Within MGGAC, Cr₂KF₇ (space group No. 65) (in the KTi₂F₇ lattice) is found to have a theoretical band gap of 1.30 eV.
ordered PbS₀.₆₂₅Se₀.₃₇₅ (space group No. 12) (C2/m chemical order, 46% hetero-pairs) was studied in DFT-PBEsol, where its E − E(Cm order, 42% unlike pairs) equals -0.981 meV per atom.
Within r²SCAN+D3(BJ), C₈H₁₂ (space group No. 15) (at p = 2 GPa) is found to have a longest C–X distance (X = first-shell neighbor) of 1.528 Å and a relative volume change of -12.30 %.
Within DFT-PBEsol, Hf2N2Se (space group Immm) is found to have a volume per atom of 17.2 A^3/atom.
Ni₃CoPt₄Mn (space group No. 44) was studied in DFT-HSE06, where its DOS within ~0.2 eV of EF equals 0.418 states/eV per atom, its spin polarisation near the Fermi level equals -10.67 % and its max. atomic spin moment ms equals 4.093 Bohr magnetons.
Ag₄LuYO₈ (space group No. 82) was studied in DFT-PBEsol, where its theoretical band gap equals 0.00 eV.
Within DFT-r2SCAN, AlMgAg₂Sc₄ (space group No. 166) (+2.25% axial strain in the [112̄0] direction) is found to have a volume per atom of 20.9 A^3/atom.
ordered MgHf₀.₅Zr₀.₅N₂ (space group No. 10) (under biaxial strain of +2% in the (001) plane, other dimensions fixed) was studied in PET-OMAD-S+D3(BJ) (machine-learned potential), where its total energy per atom referenced to zero strain equals 12.68 meV per atom and its mean biaxial stress (tension positive) equals 9.016 GPa.